| Crystal | Symmetry | Case | Theory | Remark | Result |
|---|---|---|---|---|---|
| ScAlCO | P63mc, #186 | -0.8% uniaxial strain along [1-100] | r²SCAN | - | lowest optical phonon at the zone centre (negative if imaginary) 129.4 cm⁻¹; mean lattice thermal conductivity at 300 K 29.21 W/(m K); lattice thermal conductivity across the c axis at 300 K 31.00 W/(m K); lattice thermal conductivity along the c axis at 300 K 25.63 W/(m K); mean lattice thermal conductivity at 300 K with a single isotope of each element 29.23 W/(m K) |
| Rb2ZrClI3Br2 | Cm, #8 | +3% uniaxial strain along [001] | GGA-PBEsol | - | lowest optical phonon at the zone centre (negative if imaginary) 17.66 cm⁻¹; mean electronic relative permittivity 3.904; long-wavelength refractive index (mean over directions) 1.976 |
| YMoN3 | Ama2 | -1.5% biaxial strain in the (010) plane | GGA-PBEsol | - | lowest optical phonon at the zone centre (negative if imaginary) 86.48 cm⁻¹; mean electronic relative permittivity 8.594; long-wavelength refractive index (mean over directions) 2.932 |
| W3Rh5 | Amm2, #38 | at 3 GPa | r²SCAN | - | density of states within about 0.2 eV of the Fermi level 0.758 states/eV per atom |
| SrMg2Sn2 | I4/mmm | +1.2% uniaxial strain along [110] | r²SCAN | - | density of states within about 0.2 eV of the Fermi level 0.281 states/eV per atom; energy relative to the unstrained cell 0.568 meV/atom; uniaxial stress, positive in tension 0.548 GPa |
| SnPtS2Te2 | P2/m | -1.2% uniaxial strain along [100] | HSE06+D3(BJ) | without LO-TO splitting | top optical phonon 326 cm-1 |
| Ta5Ru | Cmmm, #65 | - | r2SCAN+SOC | - | volume 17.1 Å³/atom |
| HfSn2S6 | R-3, #148 | - | vdW-DF | - | energy of formation -0.85 eV/atom |